[r²SCAN+D3(BJ)] C2H7N3Se2 (space group P-1, No. 2): crystallographic density D_x = 2.633 g/cm3, average nearest-neighbor distance = 1.219 angstrom, lattice parameter along the a axis = 4.695 angstrom, b = 7.207 angstrom, lattice constant c = 8.922 angstrom, average distance from the Se site to its first coordination shell = 1.912 angstrom
[DFT-LDA] Al3BN2Sb2 (space group Pm, No. 6), on the lattice of Ga3BN2Sb2: density of electronic states g(E) within roughly 0.2 eV on either side of the Fermi level = 0.239 states/eV per atom
[DFT (PBEsol)] Sr2CuF8 (space group C2/m, No. 12), on the lattice of Ca2CuF8: maximum spin magnetic moment on a single atom = 0.529 μB
[r2SCAN meta-GGA] Sc3FeIn (space group Pm-3m, No. 221): Poisson's ratio (Hill) = 0.333, longitudinal acoustic velocity (polycrystalline average) = 4.771 km/s, transverse elastic wave velocity in the polycrystal = 2.386 km/s, Debye temperature derived from elastic moduli = 283.8 K
[r2SCAN meta-GGA] Fe3Ir2PdNi6 (space group Pmm2, No. 25), -2.4% biaxial strain in the (001) plane: magnetization M = 1.22 μB/atom
[r²SCAN+rVV10] TiPt4SSe9 (space group P3m1): volume = 21.5 Å3/atom
[optB88-vdW] Y4IrO3 (space group Cmmm): density of electronic states g(E) within roughly 0.2 eV on either side of the Fermi level = 0.586 states/eV per atom
[r2SCAN meta-GGA] NiPbCl6 (space group R-3, No. 148): electron band mass = 0.73 mₑ
[r2SCAN meta-GGA] CoCu2In3 (space group P-3m1, No. 164) (remark: without LO-TO splitting): highest phonon wavenumber at q = 0 (without LO–TO splitting) = 173 cm-1
[HSE06+D3] C2H4S2 (space group Pna21), +0.75% shear strain between [010] and [100]: shear component of the stress tensor = 0.008 GPa
[DFT (PBEsol)] VMoCr2C2 (space group Pm, No. 6): K_0 = 289 GPa
[DFT (PBEsol)] KTiTe2 (space group R3m, No. 160): elastic stiffness coefficient c12 = 15.64 GPa, elastic stiffness coefficient c13 = 25.11 GPa, elastic stiffness coefficient c33 = 69.55 GPa, elastic stiffness coefficient c44 = 22.85 GPa, maximum spin magnetic moment on a single atom = 0.854 μB, Poisson's ratio (Hill) = 0.252